{"compound": "fluorine diffusion from below toward the Mo(110) surface", "system": "the most weakly bound atom of an adsorbed layer of 5.3 F atoms/nm² (3 per cell), with the others left on the surface, from its most stable site 2.15 to 4.3 Å deep to that on the surface", "method": "RPBE + harmonic transition-state theory on rescaled rev-vdW-DF2 geometries and vibrations", "remark": "not checked against measurements; the saddle leads to a state with another adatom moved", "log₁₀ k (T = 200 °C, k in s⁻¹)": 5.9, "log₁₀ k (T = 300 °C, k in s⁻¹)": 7.1, "log₁₀ k (T = 400 °C, k in s⁻¹)": 8.0}
{"compound": "a-InGaZnO₄ (low density, 4.75 g/cc)", "system": "Ga atom (neighbours O at 1.85, 1.91 and 1.96 Å; H at 1.54 Å; nearest metal Zn at 3.19 Å; 1.54 Å from the defect) at interstitial H (charge -1; as H on metal; nearest metals Ga at 1.5 Å, Ga at 3.6 Å, Ga at 3.6 Å and Zn at 3.9 Å)", "method": "r²SCAN ΔSCF", "remark": "not checked against measurements; a learned potential made the glass; usually not the lowest form at this charge; without the cell's charged background, about 0.2 eV higher per unit of positive charge", "core-electron binding energy shift ΔCEBE of Ga 2p from the Ga mean in the defect-free film [eV]": -0.10}
{"compound": "*SiSiSi → *Si₂ + *Si over Ru(10-15)", "method": "harmonic transition-state theory on rev-vdW-DF2", "remark": "this method missed its lab check on barriers; an adsorbate's atoms are at most weakly bonded to each other; the barrier may be too low, as DFT didn't follow the whole path", "base-10 logarithm of the forward reaction rate constant in s⁻¹ at 200 °C": 2.1, "base-10 logarithm of the forward reaction rate constant in s⁻¹ at 300 °C": 4.0, "base-10 logarithm of the forward reaction rate constant in s⁻¹ at 400 °C": 5.3, "log10 of the backward rate constant in site⁻¹ s⁻¹ at 300 °C and unit coverages": 2.3}
{"compound": "SiO₂(101) surface in the α-cristobalite phase with a silanol number of 4.9 OH/nm² (single silanols)", "system": "etch step (*O)SiF3 + CHF3(g) → *OCHF2 + SiF4(g) (CHF3 breaking the last Si-O back bond; once the site has reacted with 2 HF), 1.63 nm² cell", "method": "r²SCAN+rVV10", "zero-point contribution to the activation barrier measured from the adsorbed reactant [eV]": -0.06, "vibrational zero-point correction to the saddle-point energy relative to the infinitely separated reactants [eV]": -0.04, "ZPE correction to E_ads (before reaction) [eV]": 0.02, "ZPE correction to the reaction energy (separated reactants → separated products) [eV]": 0.00}
{"compound": "monoclinic HfO2", "space_group": "P21/c", "system": "Rh on Hf's site, net spin 1 μB at charge -4 and 0 μB at charge -5", "method": "DD-r²SCAN", "remark": "one charge is never the lowest (negative U); the host also self-traps holes; such values missed their lab check", "luminescence band width at 0 K for capture of a hole by the defect with charge -5 [eV]": 0.42}
{"compound": "O-site F dopant in a-In₂O₃", "system": "at an O site originally bonded to In at 2.10 Å, In at 2.18 Å, In at 2.21 Å, In at 2.22 Å", "method": "HSE", "remark": "a learned potential made the glass; not checked against measurements; one site in one model", "ΔE for filling V_O with ½F₂ (q = +2 → +1, EF = E_CBM, negative if favorable) [eV]": -3.10}
{"compound": "gaseous Ni(EtCp)F", "system": "name: (ethylcyclopentadienyl)fluoronickel", "method": "r²SCAN-D4//ωB97X-D3(BJ)", "remark": "not checked against measurements; the double hybrid and the other functionals disagree", "vertical electron affinity EA_v [eV]": 0.87, "adiabatic electron affinity Eea [eV]": 1.06, "E(neutral) − E(anion) at the anion's equilibrium geometry [eV]": 1.64}
{"compound": "amorphous SiO₂ capped with amorphous HfO₂", "system": "Si atom (bonded to 4 O at 1.58 to 1.71 Å; 2.3 Å from the defect's centre; 0.9 Å into the amorphous SiO2 from the interface) at interstitial H (charge +1; 1.7 Å into the amorphous SiO2 from the interface) in a stack", "method": "r²SCAN ΔSCF on HSE06 geometries", "remark": "atoms' shifts narrowly missed their lab check; one small model of the interface; the frozen core made Si's shifts 12% too large in test molecules", "Si 2p core-level shift (CLS) referenced to the same atom in the defect-free cell [eV]": 1.05}
{"compound": "Ta2V3Si", "space_group": "P63/mmc", "system": "r2SCAN structure", "method": "r²SCAN", "Fermi velocity averaged over the Fermi surface [×10⁵ m/s]": 2.96}
{"compound": "bare (100) face of TiN", "system": "inhibitor layer of trichloro(propyl)silane (bound by Si(nPr)Cl3 → SiC3H7Cl2* + Cl*), 1.78 nm² cell", "method": "RPBE//r²SCAN+rVV10", "remark": "r2SCAN+rVV10 missed its lab check on layers' densities and losses; its electronic state is in doubt", "incremental reaction energy per molecule from 0 to 0.6 molecules per nm² [eV]": -0.64, "incremental reaction energy per molecule from 0.6 to 1.1 molecules per nm² [eV]": -0.35, "incremental reaction energy per molecule from 1.1 to 1.7 molecules per nm² [eV]": -0.07, "incremental reaction energy per molecule from 1.7 to 2.2 molecules per nm² [eV]": 0.45}
{"compound": "a free-standing (-111) film of 6 cation layers cut from monoclinic (P21/c) Hf0.5Zr0.5O2", "system": "Hf and Zr in alternate planes, bare, doped with 2 N for O and 1 O vacancy per 44 Å² cell, dopants in the outermost cation layer", "method": "PBEsol on r²SCAN+rVV10 geometries", "remark": "not checked against measurements", "nitrogen doping energy ΔE for film + NH₃ → doped film + H₂O [eV per N]": 2.470, "change in E_vac(dopant side) − E_vac(far side) due to doping [eV]": -0.84}
{"compound": "2H-aluminium nitride", "system": "pair made of a Si dopant on an Al site and a N-site vacancy, charge 0, atom: Si with 3 N at 1.82 to 1.85 Å, part of the defect", "method": "PBEsol ΔSCF on r²SCAN geometries", "remark": "such values missed their lab check; the frozen core may make Si's shifts 10 to 20% too large", "Si 2p BE shift referenced to the silicon-on-aluminum defect with charge +1 [eV]": -2.04}
{"compound": "Si(100)-(2×1), with one Cl on each dimer atom", "system": "etch step (*Si)2(*SiCl)SiCl + NH3(g) → (*Si)2(*SiCl)Si(NH2) + HCl(g) (NH3 replacing Cl), 1.18 nm² cell", "method": "r²SCAN+rVV10", "remark": "not checked against measurements", "reactant adsorption energy (negative if bound) [eV]": -0.16, "E_rxn (non-interacting products minus non-interacting reactants) [eV]": 0.39, "energy of the adsorbed products relative to the separated reactants [eV]": 0.19, "energy required to desorb the volatile reaction product [eV]": 0.20}
{"compound": "removal of one bromine atom from an isolated GaBr₃ molecule to leave GaBr₂", "method": "CCSD(T)//ωB97X-D3(BJ)", "remark": "not checked against measurements", "bond dissociation energy (BDE) at 0 K [eV]": 3.51}
{"compound": "CH₃C(O)NCH* + O* → CH₃C(O)NC* + OH* on Ir(111)", "method": "optB88-vdW//rev-vdW-DF2", "remark": "not checked against measurements", "reaction energy at infinite separation of the adsorbed species [eV]": -0.03}
{"compound": "one Hf atom filling a single Ir vacancy 2.3 Å beneath the Al/Ir-terminated (110) facet of IrAl", "method": "BEEF-vdW on rescaled rev-vdW-DF2 geometries", "remark": "the same calculation in rev-vdW-DF2 missed its lab check on pure metals", "Hf_Ir defect formation energy with chemical potentials from solid Hf and solid Ir [eV]": 0.73, "segregation energy E_seg with respect to the same type of site at a depth of 4.4 Å (negative if this site is favoured) [eV]": -1.31}